Simulation summary

Compound & System & Method & Remark & Density of atomic contacts across the interface between film-side O and electrode-side Rh [per nm²] & Minimum d(O–Rh) across the interface (film O, electrode Rh) [angstrom] & avg. contact length, film O to electrode Rh [angstrom] & Density of atomic contacts across the interface between film-side Zr and electrode-side Rh [per nm²] & Minimum d(Zr–Rh) across the interface (film Zr, electrode Rh) [angstrom] & avg. contact length, film Zr to electrode Rh [angstrom] \\
\hline
a shorted capacitor of monoclinic (P21/c) ZrO2 (001) between Rh(110) electrodes & 8 cation planes thick, clamped to the polar phase's lattice, twofold axis a along the polar phase's long axis, fcc Rh strained to fit the film, abrupt single-domain model, at the narrower of its two interfaces & r2SCAN+rVV10 & not checked against measurements & 8.8 & 1.97 & 2.12 & 21.3 & 2.80 & 3.28 \\